DFT results

According to RPBE//r²SCAN+rVV10, the etch step F2(g) → F (on a further Si and a further Si) + F (on the site's own Si), with the surface's Si-Si parted (the first reaction of F2 near the Si-Si dimer bond of (*Si)2(*SiF)SiF; biaxially strained by +2%) on dimerized Si(100)-(2×1) with one terminal Si-F bond per dimer atom (1.23 nm² cell) (remark: not checked against measurements) has an adsorption energy before reaction (negative if bound) of 0.09 eV and a reaction energy (from the separated reactants to the product) of -5.69 eV.
At the HSE06-D3(BJ)//r²SCAN+rVV10 with a CCSD(T) cluster correction level, the reaction O-H* + NbF5 → O-NbF4* + HF (first ligand exchange) on (101) face of α-cristobalite (SiO2) bearing 4.9 single silanols (≡Si–OH) per square nanometre (1.63 nm² cell) (remark: not checked against measurements) shows an adsorption energy before reaction (negative if bound) of -1.31 eV, a reaction energy (from the separated reactants to the separated products) of -0.27 eV, a reaction energy (from the separated reactants to the adsorbed products, before desorption) of -1.17 eV and a desorption energy of the gaseous product of 0.90 eV.